Calculations on Na5SbO5 (C2/m) with RPA@r2SCAN yield a formation energy of -1.75 eV/atom.
Calculations on Ba2Cu6P3 (P-62m) with r2SCAN yield a formation energy of -0.53 eV/atom.
Calculations on YLF (I41/a) with PET-MAD-S 1.6+D3(BJ) (machine-learned potential) yield a formation energy of -4.11 eV/atom.
Calculations on BiSb3Se4Te2 (Cm) with r2SCAN+D3(BJ) yield a formation energy of -0.24 eV/atom.
Calculations on Ba4MgIn (P4/mmm) with PET-MAD-S 1.6 (machine-learned potential) yield a formation energy of -0.23 eV/atom.
With PBEsol, we obtain for SrCaMgP2 (Cmc21) a formation energy of -1.10 eV/atom.
Calculations on Pt3Au2Cu4 (C2/m) with BEEF-vdW (remark: doubtful: it includes the strain energy of another functional's geometry) yield a formation energy of -0.06 eV/atom.
With PBEsol, we obtain for TiRuO4 (P21/c) a formation energy of -2.09 eV/atom.
With N12, we obtain for Zr2TiSn2Se10 (C2/m) (remark: doubtful: it includes the strain energy of another functional's geometry) a formation energy of -0.81 eV/atom.
Calculations on La2NiPtPd4B (I4mm) with PBEsol yield a formation energy of -0.68 eV/atom.
Calculations on Cu21SiGe2 (Immm) with r2SCAN yield a formation energy of -0.01 eV/atom.
With AM05, we obtain for Ti3Nb2Al2 (R-3m) (remark: doubtful: it includes the strain energy of another functional's geometry) a formation energy of -0.23 eV/atom.